Simulation summary

Calculations on the reaction Si-CH3 + H2O → Si-OH + CH4 of one molecule with one Si-CH3 bond in porous organosilicate glass (SiCOH) with a CH3:Si ratio of 2:3 (Si₂₇C₁₈O₄₅H₅₄ model) (scission of a representative 1.84 Å bond, with 3 O and 1 C around the attacked silicon and 3 H and 1 Si around the leaving carbon, whose other bonds lie 110°, 111° and 111° from it) with transition-state theory on r²SCAN+rVV10 (remark: not checked against measurements; the glass is a bond-switching model; no tunnelling or back reaction) yield a log10 of the prefactor in s⁻¹ (including the zero-point term, 25 °C) of 13.5, a log10 of the rate constant in s⁻¹ (once the molecule is beside the bond, 400 °C) of -4.9, a log10 of the rate per bond in s⁻¹ (in equilibrium with the gas at 1 bar, 400 °C) of -8.2, a log10 of the prefactor in s⁻¹ (including the zero-point term, 400 °C) of 12.3, a log10 of the rate constant in s⁻¹ (once the molecule is beside the bond, 900 °C) of 2.1 and a log10 of the rate per bond in s⁻¹ (in equilibrium with the gas at 1 bar, 900 °C) of -2.3.

With r2SCAN, we obtain for an O atom (neighbours Ga at 1.88 Å (which has 5 O), Zn at 1.96 Å (3 O), In at 2.07 Å (4 O); 2.64 Å from the defect) at an O vacancy (charge +1; the missing O was bonded to 1 In, 1 Ga and 1 Zn; nearest metals Ga at 1.7 Å, Zn at 2.1 Å, In at 2.2 Å, Zn at 2.8 Å and Zn at 3.0 Å) in amorphous InGaZnO₄ (remark: a learned potential made the glass; this form is never the stable one in HSE06) a net s spin on the atom (in its PAW sphere) of 0.002 electrons and a net p spin on the atom (in its PAW sphere) of 0.052 electrons.

With r2SCAN, we obtain for the N dopant at the O site of amorphous In-Zn-O with cation ratio In:Zn = 1:1 (O site originally coordinated by three Zn (1.97, 1.98, 2.02 Å) and one In (2.21 Å), E_F at the CBM, referenced to ½N₂ and ½O₂) (remark: a learned potential made the glass; not checked against measurements, and a related check on crystals missed; a single hole may be bound too weakly; one site in one model) a formation energy (charge 0) of 4.57 eV.

Calculations on an O atom (neighbours Zn at 2.00 Å (which has 4 O), Zn at 2.06 Å (5 O), In at 2.13 Å (5 O), In at 2.19 Å (6 O); H at 2.25 Å; 2.24 Å from the defect) at interstitial H (charge 0; as H on metal; nearest metals Zn at 1.8 Å, Zn at 1.8 Å, Zn at 1.9 Å, Zn at 2.8 Å and In at 3.2 Å) in amorphous In-Zn oxide (In:Zn = 1:2) with HSE06 on r²SCAN geometries (remark: a learned potential made the glass; this form is never the stable one in HSE06) yield an isotropic ¹⁷O hyperfine coupling of -37.0 MHz, a principal ¹⁷O hyperfine value (smallest in size) of -18.5 MHz, a principal ¹⁷O hyperfine value (middle in size) of -18.8 MHz and a principal ¹⁷O hyperfine value (largest in size) of -73.7 MHz.

With r²SCAN+rVV10, we obtain for polar orthorhombic (Pca21) HfO2 with Gd on 12.5% of the cation sites and Nb on 12.5% of the cation sites (stress-free, one quasi-random Hf24Gd4Nb4O64 cell, single domain, axis 1 the long one and 3 along the polarization as counted from fluorite) (remark: not checked against measurements) an elastic constant C11 of 343 GPa, an elastic constant C22 of 382 GPa, an elastic constant C33 of 360 GPa, an elastic constant C23 of 123 GPa, an elastic constant C13 of 100 GPa and an elastic constant C12 of 134 GPa.

With HSE06 ΔSCF on r²SCAN+rVV10 geometries, we obtain for an N atom (bonded to 2 C) of gaseous N,N'-di-tert-butylacetamidine (HtBu-amd) (isolated molecular species) a core-level N 1s binding energy (from the vacuum level, calibrated to one measured line) of 402.58 eV and a core-level N 1s binding-energy shift (relative to N bonded to 3 H in gaseous NH3) of -2.94 eV.

With RPBE on rescaled r²SCAN geometries, we obtain for a free-standing 3.91 nm thick (111) film of Al (space group Fm-3m) (17 atomic layers) a density of states at the Fermi level of 0.410 states/(eV atom).

Calculations on F⁻-induced Si–Si bond breaking in water at a Si(OH)₂-Si edge position of the H-passivated Si10 cage mimicking Si(100) (extra explicit waters: 3, etchant: 1 M, mechanism: associative) with ωB97M-V/SMD//B3LYP-D4 (remark: this method missed its lab check) yield a Gibbs energy of the product complex relative to the separated reactants (25 °C) of -60.7 kJ/mol.

With r²SCAN + transition-state theory with r²SCAN vibrations, we obtain for Ni2Al3 (space group P-3m1) (stoichiometric crystal) (remark: this method missed its lab check on diffusion in compounds; leaves out a mechanism that could be faster; a lower path may exist) a Arrhenius activation energy at 300 °C of the net-transport (not tracer) diffusivity of Ni (along c) of 3.53 eV, a log10 of the net-transport (not tracer) diffusivity of Ni in cm²/s at 100 °C (along c) of -48.2, a log10 of the net-transport (not tracer) diffusivity of Ni in cm²/s at 300 °C (along c) of -31.6, a log10 of the net-transport (not tracer) diffusivity of Ni in cm²/s at 400 °C (along c) of -27.0, a prefactor of the net-transport (not tracer) diffusivity of Ni (along c) of 0.3 cm²/s and an activation volume of the net-transport (not tracer) diffusivity of Ni (along c) of 0.85 atomic volumes.

Calculations on an F atom (in F4P; bonded to P; F-P 1.55 Å; one of 2 alike) of reacted PF5 (split into F4HOP (with OH from the slab, with no bond to the surface) and F (on Si)) on α-cristobalite SiO₂(101) slab with single (Q3) silanols at a coverage of 4.9 nm⁻² (adsorption density 0.61 nm⁻²) with PBEsol ΔSCF on r²SCAN+rVV10 geometries (remark: its lab check passed, but had no case like this; other products may be lower) yield a core-level F 1s binding energy (from the vacuum level of the adsorbate-free surface, calibrated to one measured line) of 693.56 eV.

With HSE06 on r²SCAN geometries, we obtain for an O atom (bonded to 1 Ga and 3 Zn at 1.86 to 2.20 Å) in gallium zinc oxide (amorphous, 1 Ga per 2 Zn) (defect-free, melt-quenched sample 2) (remark: such values missed their lab check; a learned potential made the glass) a quadrupole coupling C_Q of ¹⁷O of -2.66 MHz.

With LAK on r²SCAN geometries, we obtain for Ge-doped InP (F-43m, 7.3×10²⁰ cm⁻³, 3.7% of P sites substituted) (regular array of uncharged dopant atoms, r2SCAN+rVV10-optimized cell of the undoped host, spin-orbit effects omitted) (remark: not checked against measurements; its carriers are neither clearly free nor bound) a band velocity relative to the undoped band's (corrected for the array's band folding, valence band, at the level that one hole per dopant would reach) of 0.96, a spectral weight kept by the unfolded band (valence band, at the level that one hole per dopant would reach) of 61 %, a share of the band on Ge (valence band, at the level that one hole per dopant would reach) of 17 % and a share of the band on the replaced atom before doping (valence band, at the level that one hole per dopant would reach) of 2.7 %.

With r²SCAN+rVV10, we obtain for NH₃ adsorbed on hydroxylated monoclinic ZrO₂(1̄11), with 2.3 terminal OH, 2.3 bridging OH and 2.3 H₂O per nm² (molecular adsorbate, areal density 0.75 nm⁻²) a shortest bond from adsorbate N to surface Zr of 2.40 Å and a largest change in N-H bond length on adsorption of 0.005 Å.

With harmonic transition-state theory on RPBE//rev-vdW-DF2, we obtain for the reaction WF* + H* → W* + HF* on W(110) (remark: probably too high; only an estimate, as no saddle converged) a log10 of the forward rate constant in s⁻¹ (200 °C, per site at unit coverages) of -11.1, a log10 of the forward rate constant in s⁻¹ (300 °C, per site at unit coverages) of -6.5, a log10 of the forward rate constant in s⁻¹ (400 °C, per site at unit coverages) of -3.3 and a log10 of the backward rate constant in s⁻¹ (300 °C, per site at unit coverages) of 13.1.

With HSE06 (partly with r²SCAN force constants) + T-matrix and Boltzmann transport, we obtain for an As-for-Al substitution in α-Al₂O₃ (q = +2, defect density 1×10²⁰ cm⁻³, without phonon-carrier scattering, orientational average) (remark: the same calculation in r2SCAN missed its lab check on dopants that give free carriers) a lattice thermal conductivity at 300 K (with only the defect's mass change) of 32.1 W/(m K).

Calculations on wurtzite AlN with Sc on 50% of the cation sites, with the dopants filling adjacent basal planes in turn (stress-free, Al24Sc24N48 cell, uniform polarization reversal through the layered hexagonal structure) with r2SCAN yield a spontaneous polarization (half the charge switched along c) of 112.4 μC/cm².

With optB88-vdW//rev-vdW-DF2, we obtain for CH₃NH* → CH₃N* + H* on Rh(111) (remark: the same calculation in rev-vdW-DF2 missed its lab check) an activation barrier from the adsorbed reactant of 0.88 eV.

Calculations on a Ga atom (bonded to 4 O; 3.53 Å from the defect) at an O vacancy holding one H (charge -1; as H on metal; the missing O was bonded to 3 In; nearest metals In at 1.8 Å, In at 1.9 Å, In at 2.1 Å, Ga at 3.5 Å and In at 3.7 Å) in amorphous multicomponent oxide with In, Ga and Zn cations in a mole ratio of 3:1:1 with LAK on r²SCAN geometries (remark: such values missed their lab check; a learned potential made the glass; it may ionize in a larger cell; metals trap two of the electrons, and in HSE06 such forms are almost never as stable as charge +1) yield a quadrupole coupling C_Q of ⁷¹Ga of -22.1 MHz.

Calculations on a surface Si atom (bonded to 3 N, and to S of the adsorbate; 1.4 Å below the adsorbate-free surface's top heavy atom) beside reacted atomic S (turned into H2NS (with NH2 from the slab, on Si)) on β-Si3N4(0001) with 6.0 NH2 and 6.0 NH per nm² (coverage 0.67 per nm²) with r²SCAN+rVV10 (remark: other products may be lower) yield a shortest bond length Si-N of 1.70 Å, a longest bond length Si-N of 1.73 Å and a bond length Si-S (to the adsorbate) of 2.19 Å.

With r²SCAN+rVV10, we obtain for P21/c HfO₂ with 6.25% of the cations replaced by Y, charge-balanced by O vacancies at 1.56% site concentration (epitaxially strained to the (001) plane of the polar phase at -1% biaxial strain, in its own lowest-energy orientation, single Hf₃₀Y₂O₆₃ SQS) a mean Bader charge of Y of 2.22 e, a mean Bader charge of Hf of 2.71 e and a mean Bader charge of O of -1.36 e.

Calculations on the product complex (PC) for the ligand exchange PtCl₂(CO)₂(g) + BH₃(g) → PtHCl(CO)₂(g) + BH₂Cl(g) (spin-zero state) with PW6B95-D3(BJ)//ωB97X-D3(BJ) (remark: not checked against measurements) yield an enthalpy at 298 K relative to the separated reactants of -109.6 kJ/mol.

With r²SCAN+rVV10 with HSE06 band edges, we obtain for interstitial F in α-SnO (remark: a lower state may be missing; a charge may not be stable; a further charge may be stable; this method missed its lab check) a highest stable charge of 1 e and a lowest stable charge of -1 e.

Calculations on the reaction Al(acac)I* → AlI* + acac* on Al/Co-terminated CoAl(110) (acac: acetylacetonate) with harmonic transition-state theory on optB88-vdW//rev-vdW-DF2 (remark: the same calculation in rev-vdW-DF2 missed its lab check on barriers; the saddle has no imaginary mode on a rigid slab; DFT didn't follow the whole path) yield a log10 of the backward rate constant in s⁻¹ (300 °C, per site at unit coverages) of 10.9.

Calculations on gaseous Si(SiH3)Cl (name: chloro(silyl)silicon) with PBE0-D3(BJ)//ωB97X-D3(BJ) yield a vertical ionization energy of 8.45 eV and an adiabatic ionization energy of 8.04 eV.